Calculated properties

1. wurtzite AlN co-doped with Be (25% of cation sites) and Ti (25% of cation sites), stress-free, one quasi-random Al24Be12Ti12N48 cell: r2SCAN (remark: functionals disagree widely) static k value perpendicular to the c-axis at fixed strain 11.45, ε33^S (static) 19.42
2. Ba:HfO2 in the antipolar Pbca phase, 3.12 cation% Ba, with compensating V_O on 1.56% of O sites, clamped to the polar phase's (001) plane at 0% biaxial strain, in its own lowest orientation, one quasi-random Hf31BaO63 cell: HSE06 on r2SCAN+rVV10 geometries (remark: not checked against measurements) ΔE relative to the polar Pca2_1 film -16.7 meV per formula unit
3. aqueous [WO2(C2H4NO2)(OH)2]⁻ ion, octahedral, singlet, ligand bound by 1 amine N and 1 carboxyl O; ligand, in any protonation state: glycinate: B3LYP-D4/C-PCM with 12 explicit outer waters average W–O(carboxyl) bond length 2.164 Å, avg. d(W–N_amine) 2.361 Å, average W–O(oxo) bond length 1.763 Å, mean tungsten–oxygen distance for coordinated OH⁻ 1.946 Å, number of H-bonds donated by the solute to the outer waters 3, count of accepted hydrogen bonds from outer-sphere water 7
4. α-quartz SiO2 in P3221, Sc on Si's site, net spin 2 μB at charge +1 and 1 μB at charge 0, in a metastable form at charge +1: r2SCAN (remark: the same atoms are lower as another defect; one charge would lose its carrier to a band; such values missed their lab check) effective phonon energy ħΩ in charge state +1, along the +1/0 configuration coordinate 22 meV, relaxation energy in charge state 0, from the equilibrium geometry of charge state +1 0.44 eV, SHR in charge state 0, from the geometry of charge state +1 6.4, effective phonon energy ħΩ in charge state 0, along the +1/0 configuration coordinate 28 meV, luminescence band width at 0 K for capture of an electron by the defect with charge +1 0.50 eV
5. amorphous InGaZnO4, Zn atom (bonded to 5 O at 2.00 to 2.20 Å), defect-free, quenched sample 3: LAK on r2SCAN geometries (remark: such values missed their lab check; a learned potential made the glass) ⁶⁷Zn NQCC (C_Q) 10.8 MHz
6. bare ruthenium(0001), reaction SiH3(NiPr2) → SiH3* + NiPr2* (SiH3(NiPr2) = (diisopropylamino)silane), 1.01 nm² cell: r2SCAN+rVV10 lower bound on the imaginary frequency of the transition state 223 1/cm
7. substitutional Cl on the Si site at the (112)[1-10] symmetric tilt grain boundary of C11b MoSi2, 4.89 solute atoms per nm²: r2SCAN shortest chlorine-silicon distance 2.20 Å, shortest chlorine-molybdenum distance 2.46 Å, Bader-analysis charge state of the chlorine solute (negative = electrons gained) -0.89 e, Δδn (normal expansion, relative to clean GB) 0.08 Å
8. vacancy-compensated Mn-doped Pca2₁ Hf0.5Zr0.5O2, Mn on 6.25% of cation sites and vacancies on 3.12% of O sites, stress-free, one quasi-random Hf15Zr15Mn2O62 cell, single domain, axis 1 the long one and 3 along the polarization as counted from fluorite: r2SCAN (remark: not checked against measurements) elastic stiffness coefficient c44 (Voigt notation) 78 GPa, elastic stiffness coefficient c55 (Voigt notation) 73 GPa, elastic stiffness coefficient c66 (Voigt notation) 107 GPa
9. an adlayer of C6H6 on Si-terminated C54-TiSi2(111), 1.82 nm² cell: rev-vdW-DF2 work function of the adsorbate-covered surface at 2.2 per nm² 4.34 eV, adsorbate Bader charge, averaged over the adlayer, at 2.2 adsorbates/nm² -0.02 e, work function of the adsorbate-covered surface at 3.3 per nm² 4.25 eV, adsorbate Bader charge, averaged over the adlayer, at 3.3 adsorbates/nm² -0.23 e
10. the reaction Al(hfac)(CH3)2* → Al(hfac)(CH3)* + CH3* on Rh(111), hfac: hexafluoroacetylacetonate: harmonic transition-state theory on rev-vdW-DF2 (remark: this method missed its lab check on barriers; the barrier may be far too high, as the path may not begin at the reactant's lowest pose; the path may not begin at the reactant's pose) log10 of the reverse rate coefficient in s⁻¹ per surface site at 300 °C, for unit coverages of the reacting species 4.9, log₁₀ of the surface reaction probability per collision from the gas phase at 300 °C 0.0
11. CHF3 on rutile-phase SnO2(110) bearing 4.7 singly coordinated OH and 4.7 bridging OH per nm², coverage 0.78 per nm², intact: RPBE-D3//r2SCAN+rVV10 (remark: not checked against measurements; depends on the slab's thickness) Ead (negative values indicate attraction to the surface) -0.24 eV
12. zinc blende AlN co-doped with 4.17% Mg and 2.08% Ta on the cation sites, stress-free, one quasi-random Al45Mg2TaN48 cell: LDA (remark: the same calculation in HSE06 missed its lab check) calculated Eg (counting any defect levels) 2.03 eV
13. vacancy-compensated Mg-doped Pca2₁ HfO2, Mg on 3.12% of cation sites and vacancies on 1.56% of O sites, clamped to the polar phase's (111) plane at -2% biaxial strain, in its own lowest orientation, one quasi-random Hf31MgO63 cell: PBEsol (remark: not checked against measurements) ΔE relative to the polar Pca2_1 film 0.0 meV per formula unit
14. OH-terminated amorphous HfO2 (6.7 OH nm⁻²), reaction O-H* + MoCl5 → O-MoCl4* + HCl at a full inhibitor layer of bis(dimethylamino)dimethylsilane (bound by SiMe2(NMe2)2 + H* → SiC4H12N* + C2H7N; 1.7 per nm²), 1.19 nm² cell, gas at 10 Pa: transition-state theory on optB88-vdW//r2SCAN+rVV10 (remark: not checked against measurements; from a constrained structure, not a true saddle; includes a rearrangement of the surface; one patch of a glass that a learned potential made; with estimated vibrations) log10 of the net rate per site in s⁻¹ at 250 °C, for this reaction in the absence of competing ones 2.7, log10 of the net rate per site in s⁻¹ at 400 °C, for this reaction in the absence of competing ones 1.7, log10 of the net rate per site in s⁻¹ at 550 °C, for this reaction in the absence of competing ones 1.0
15. gas-phase dissociative electron attachment e⁻ + HfMe(OMe) → Hf(OMe) + CH3⁻: r2SCAN-D4//ωB97X-D3(BJ) (remark: not checked against measurements) 0 K thermochemical limit for the reaction 2.77 eV
16. first transition state in the aqueous cleavage of the Si-H bond of Si(SiH3)(NH2)(OH)-H (a cluster model of silicon with nitrogen) by OH⁻, 3 further explicit waters, etchant at 1 mol/L, associative path; at this point: Si-O forms and H transfer: ωB97M-V/SMD//B3LYP-D4 Si-H WBO (bond to leaving group) 0.85, charge of the central Si in Knizia's intrinsic atomic orbital scheme 1.16 e, leaving H atom charge (IAO) -0.23 e, Wiberg bond index of the forming Si–O bond 0.15